* AgLiO (Cmmm, #65): DFT-HSE06 shear modulus (VRH average) 39.26 GPa, modulus of elasticity (Hill average) 101.4 GPa, highest zone-center phonon frequency of the computed cell 614.8 cm-1, Poisson's ratio (Hill) 0.291, speed of sound (longitudinal, polycrystalline) 4.745 km/s, polycrystalline transverse sound velocity 2.577 km/s
* ZnHgBe2Te4 (Pmm2, #25): PET-OMAD-S (machine-learned potential) shear modulus (VRH average) 24.66 GPa, modulus of elasticity (Hill average) 63.77 GPa, Poisson's ratio (Hill) 0.293, speed of sound (longitudinal, polycrystalline) 3.667 km/s, polycrystalline transverse sound velocity 1.984 km/s, θD from the mean sound velocity 221.6 K
* Ga4CdZnO8 (F-43m, #216): GFN1-xTB (tight binding) shear modulus (VRH average) 30.24 GPa, modulus of elasticity (Hill average) 81.27 GPa, highest zone-center phonon frequency of the computed cell 530.3 cm-1, mixing energy relative to ZnGa2O4 and CdGa2O4 in the Fd-3m structure -22.81 meV atom⁻¹, Poisson's ratio (Hill) 0.344, speed of sound (longitudinal, polycrystalline) 4.667 km/s
* Ni2In2Sb (P-3m1): DFT-HSE06 shear modulus (VRH average) 30.39 GPa, modulus of elasticity (Hill average) 82.88 GPa, single-crystal elastic constant C11 142.3 GPa, single-crystal elastic constant C12 85.67 GPa, single-crystal elastic constant C13 76.99 GPa, single-crystal elastic constant C33 146.7 GPa